DFT results

| Compound | System | Method | Remark | C_Q(¹⁷O) [MHz] |
|---|---|---|---|---|
| a-InGaZnO4 obtained at a quenching rate of 270 K ps⁻¹ | O atom (bonded to 1 In and 2 Ga at 1.85 to 2.11 Å), undefected host, quenched structure no. 8 | HSE06 on r²SCAN geometries | such values missed their lab check; a learned potential made the glass | 5.52 |